DFT results

Q: What does transition-state theory on HSE06-D3(BJ)//r2SCAN+rVV10 with a ωB97M-V cluster correction give for the etch step (*NH)(*O)2SiF + HF(g) + NH3(g) → (*NH)(*O)SiF2 + *OH + NH3(g) (HF breaking the Si-O back bond, with NH3 as the proton's relay; NH in place of one of the site's O neighbours) on OH-terminated SiO2(101) (α-cristobalite, single silanols, 4.9 OH nm⁻²) (1.63 nm² cell) (remark: r2SCAN+rVV10 missed its lab check on barriers; a barrierless path may exist; a proton is already shared or passed in the adsorbed state; the products lie above the transition state; the saddle may be that of another motion)?
A: The log10 of the rate constant of crossing the barrier in s⁻¹ (from the adsorbed state, 250 °C) is 2.6 and the log10 of the rate constant of crossing the barrier in s⁻¹ (from the adsorbed state, 600 °C) is 7.1.